Calculated properties

Formula & System & Theory & Remark & Hf 4f7/2 chemical shift referenced to the substrate's own Hf 4f7/2 line [eV] \\
\hline
hydroxylated m-HfO2(-111) with terminal and bridging OH coverages of 2.3 and 2.3 nm⁻² & surface Hf atom (bonded to 6 O, and to N of the adsorbate; 1.5 Å below the adsorbate-free surface's top heavy atom) beside intact adsorbed SiMe3(NHSiMe3), coverage 0.76 per nm² & HSE06 ΔSCF on r2SCAN+rVV10 geometries & its lab check passed, but had no case like this; less sure for a transition metal in a compound & 0.15 \\